Computed values

## gas-phase reaction AlCl2(OtBu) → AlCl2 + OtBu
a collision-limit estimate on r2SCAN-D4//PBE0-D3(BJ) results
remark: not checked against measurements
log10 of the upper limit to the high-pressure-limit rate constant (s⁻¹) at 200 °C: -30.3
log10 of the upper limit to the high-pressure-limit rate constant (s⁻¹) at 300 °C: -21.5
log10 of the upper limit to the high-pressure-limit rate constant (s⁻¹) at 400 °C: -15.4

## Pbca-phase ZrO2:Si (Si on 6.25% of cation sites) containing uncompensated vacancies on 3.12% of O sites, unstressed, disorder represented by a single Zr30Si2O62 quasirandom cell
DFT-LDA results
remark: not checked against measurements
ΔE relative to the polar Pca2_1 phase: 17.1 meV per formula unit

## C2H4 on CO-precovered Ir(111) (3.9 CO/nm²), cell cross-section 1.03 nm^2
rev-vdW-DF2 results
d_min(C–Ir), adsorbate C to surface Ir: 2.16 Å
intramolecular C–H bond length of the adsorbed species: 1.10 Å
intramolecular C–C bond length of the adsorbed species: 1.49 Å

## a-InGaZnO4, In atom (neighbours O at 2.14, 2.17, 2.18, 2.22, 2.28 and 2.36 Å; nearest metal Zn at 3.12 Å; 5.7 Å from the defect) at an O vacancy (charge +1; the missing O was bonded to 3 In and 1 Ga; nearest metals In at 2.0 Å, In at 2.1 Å, In at 2.4 Å, Ga at 2.4 Å and Ga at 2.9 Å)
DFT (r2SCAN) results
remark: not checked against measurements; a learned potential made the glass; this method's Ga and In couplings were 30 to 70% too small in two measured radicals; the isotropic part lacks core polarization; this form is never the stable one in HSE06
¹¹⁵In isotropic hyperfine coupling constant: 89.2 MHz
smallest-magnitude eigenvalue of the In-115 hyperfine matrix: 86.1 MHz
principal ¹¹⁵In hyperfine coupling constant of intermediate magnitude: 86.4 MHz
largest-magnitude principal value of the ¹¹⁵In hyperfine tensor: 95.0 MHz

## interstitial fluorine in amorphous indium gallium zinc oxide (In:Ga:Zn = 4:2:3), site where it relaxes to a fluoride ion in the -1 charge state, d(F–Zn) = 2.08, 2.19, 2.29 Å, E_F = E_C, μ_F = ½E(F2)
DD-PBE0 results
remark: a learned potential made the glass; not checked against measurements; one site in one model
formation energy in charge state -1: -3.36 eV

## monoclinic O2Zr in P21/c, no. 14, interstitial Cu (Cu(i))
hybrid DFT (HSE06) results
remark: a further charge may be stable; a lower state may be missing; this method missed its lab check
highest stable charge state: 3 e
lowest value of q among the stable charge states: -1 e

## Rh in Fm-3m, no. 225, isolated [110] wire in vacuum, 0.63 nm in diameter,, 6-atom repeat unit
RPBE on rescaled r2SCAN geometries results
remark: not checked against measurements
energy per atom relative to the bulk crystal at 0 K: 1.190 eV atom⁻¹
surface excess energy based on nominal area at 0 K: 2.11 J/m2

## tetragonal P42/nmc HfO2 with Er substituting 6.25% of the cation sites and charge-compensating vacancies on 1.56% of the O sites, unstressed, disorder represented by a single Hf30Er2O63 quasirandom cell
DFT-LDA results
remark: the same calculation in r2SCAN+rVV10 missed its lab check; linear only in small fields; functionals disagree widely
ε_r^S (static, mean): 42.3
lowest principal static κ at fixed strain: 21.4
intermediate principal static dielectric constant (strain-clamped): 49.8
ε_max^S (static, largest principal value): 55.8